Calculated properties

| crystal | symmetry | system | method | remark | result |
|---|---|---|---|---|---|
| C<sub>24</sub>H<sub>28</sub>N<sub>2</sub>O<sub>4</sub> | C2/c | - | r2SCAN+D3(BJ) | - | shortest H–neighbor distance in the first coordination shell 1.022 Å; longest H–neighbour distance in the first coordination sphere 1.092 Å |
| Mg-Zn-Ga compound MgZnGa | P6<sub>3</sub>/mmc | - | LDA | - | average DOS within approximately ±0.2 eV of the Fermi level 0.319 states/eV per atom |
| CsCaSbCl<sub>6</sub> | P312 | +0.5% biaxial strain parallel to (0001) | MGGAC | - | calculated energy gap 4.2 eV |
| Y<sub>2</sub>ScAlO<sub>6</sub> (yttrium scandium aluminum oxide) | C2/m | - | SCAN | - | CBM effective mass 0.96 m0 |
| RbSc<sub>5</sub>Te<sub>4</sub>Se<sub>4</sub> | Cm | - | r²SCAN | - | average volume per atom 29 Å3/atom |
| CrVZrN<sub>3</sub> (chromium vanadium zirconium nitride) | P3m1 | +1.5% biaxial strain parallel to (0001) | LDA | - | magnetization M 0.3 μB/atom |
| Co3Ni5Si4 | P3m1 | - | r²SCAN | doubtful | magnetization M 0.3 μB/atom |
| W-Ni-Al compound WNi<sub>4</sub>Al<sub>3</sub> | I4/mmm | - | r²SCAN | - | average volume per atom 12 Å3/atom |
| Y6Ru4ZnCd | P4/mmm | at 2 GPa | PET-MAD-S 1.6 (machine-learned potential) | - | average volume per atom 21 Å3/atom |
| SbAl<sub>3</sub>N<sub>2</sub>P<sub>2</sub> | P3m1 | - | RPA@r2SCAN | - | E<sub>f</sub> -0.5 eV per atom |
| Nb<sub>3</sub>WTi<sub>2</sub>C<sub>6</sub> (niobium tungsten titanium carbide) | P-3m1 | - | HSE06 | - | average DOS within approximately ±0.4 eV of the Fermi level 0.269 states/eV per atom |
| Bi<sub>6</sub>S<sub>2</sub>Se<sub>2</sub>Te<sub>5</sub> | C2/m | - | r2SCAN+D3(BJ) | - | CBM effective mass 0.15 m0 |
| CTe2 | Pbcn | -2.4% biaxial strain in the (001) plane | HSE06+D3 | doubtful | CBM effective mass 0.68 m0 |
| Ti-Co-Ni-Al compound Ti<sub>2</sub>Co<sub>3</sub>Ni<sub>2</sub>Al<sub>3</sub> | P4mm | [100] axis strained by +4.5%, remaining dimensions unchanged | r²SCAN | - | average DOS within approximately ±0.2 eV of the Fermi level 0.511 states/eV per atom; spin polarization P close to the Fermi level 32.29 %; maximum local spin moment 1.342 Bohr magnetons |
| Pd-Pt-Ni compound PdPt<sub>2</sub>Ni<sub>4</sub> | C2/m | - | r²SCAN | - | E<sub>f</sub> 0.0 eV per atom |
| MgAu<sub>2</sub>GeSe<sub>4</sub> | I-42m | - | PET-MAD-S 1.6 (machine-learned potential) | - | E<sub>f</sub> -0.4 eV per atom |